Calculated properties

PdNi (R-3m), (10-10) slab, 3.8 Å film | PW91 (remark: doubtful: it includes the strain energy of another functional's geometry) | surface energy γ: 1.82 J m-2
PtCuAl3 (P3m1) | DFT-PBE | mean density of states in a window of roughly ±0.4 eV centred on EF: 0.211 states/eV per atom
delta′-dititanium nitride, (110) slab, 4.4 Å film | DFT-PBE (remark: doubtful: it includes the strain energy of another functional's geometry) | surface energy γ: 2.72 J m-2
AlCu (P-6m2), (11-20) slab, 4.1 Å film | DFT-PBEsol | mean density of states in a window of roughly ±0.2 eV centred on EF: 0.437 states/eV per atom
2H-aluminum nitride, (11-20) slab, 9.4 Å film | PET-OMAD-S (machine-learned potential) | surface energy γ: 2.36 J m-2
rock salt tin telluride, neutral F interstitial defect, 32-atom cell, Te-rich | DFT-PBEsol (remark: doubtful) | energy of formation: -2.55 eV
Hf3TiSe8 (C2/m), sheet, 1 layer | SevenNet-0 (machine-learned potential) (remark: doubtful: it includes the strain energy of another functional's geometry) | enthalpy of formation: -1.29 eV/atom
CuNiZn2Al8 (P422) | DFT-PBE (remark: doubtful: it includes the strain energy of another functional's geometry) | alloy formation enthalpy from the I422 parent compounds NiZnAl4 and CuZnAl4: -7.514 meV per atom